At the ωB97M-V//ωB97X-D3(BJ) level, gaseous RhH2Cl (name: chlorodihydridorhodium) (remark: not checked against measurements; a species has a lower, rearranged form) shows a VIE of 9.56 eV, an electron affinity at the fixed neutral geometry of 1.27 eV and an adiabatic electron affinity Eea of 2.44 eV.
According to r2SCAN-D4//ωB97X-D3(BJ), gaseous CoH(CO)4 (name: tetracarbonylhydridocobalt) (remark: not checked against measurements; the double hybrid and the other functionals disagree) has a VIE of 9.06 eV, an adiabatic ionization potential of 8.55 eV and an adiabatic electron affinity EA_ad (anion undergoes rearrangement) of 0.91 eV.
According to B2GP-PLYP-D3(BJ)//ωB97X-D3(BJ), gaseous AsF5 (name: arsenic pentafluoride) (remark: the double hybrid and the other functionals disagree; an electronic state is unsure) has a VIE of 15.95 eV.
According to r2SCAN-D4//ωB97X-D3(BJ), gaseous SiH2(CO) (name: carbonyldihydridosilicon) (remark: not checked against measurements) has a VIE of 8.95 eV, an adiabatic ionization potential of 8.45 eV, an adiabatic electron affinity Eea of 0.65 eV and a vertical electron detachment energy of the anion of 1.39 eV.